DFT results

Task: estimate the r2SCAN result for a (101)-oriented Ba$_{2}$CaO$_{2}$F$_{2}$ surface in I4/mmm (CaO termination above F, from the bulk band edges).
Answer: EA 0.6 eV

Q: What does r2SCAN give for the (110) surface of Cu4CdZnSn2S8 in P-42m (ending in CdZnSn2S4 over Cu4S4, from the bulk band edges)?
A: The EA is 5.0 eV.

Q: What does r2SCAN give for a (0001)-oriented Ba$_{2}$H$_{3}$Br surface in P-3m1 (a half layer of Br termination above Ba, from the bulk band edges)?
A: The EA is 2.3 eV.

Q: What does HSE06 give for the (111) surface of YSc5N6 in C2/m (ending in YScN2 over Sc2N2, from the bulk band edges)?
A: The EA is 2.5 eV.

Task: estimate the HSE06 result for a (010)-oriented ordered Mg$_{0.75}$Hg$_{0.25}$S surface in Pmn2$_{1}$ (MgHgS$_{2}$ termination above Mg$_{2}$S$_{2}$, from the bulk band edges).
Answer: EA 3.9 eV

Q: What does HSE06 give for the (111) surface plane of lanthanum osmium oxide La$_{3}$Os$_{2}$O$_{10}$ in C2/m (a half layer of O termination above O, O, La, OsO, O and O, from the bulk band edges)?
A: The EA is 4.6 eV.

Q: What does HSE06 give for a (111)-oriented LaSF surface in P4/nmm (La termination above S, from the bulk band edges)?
A: The EA is 2.6 eV.

Q: What does r2SCAN give for a (10-10)-oriented ordered Mg$_{0.125}$Zn$_{0.875}$O surface in P3m1 (MgZnO$_{2}$ termination above Zn$_{2}$O$_{2}$, from the bulk band edges)?
A: The EA is 4.1 eV.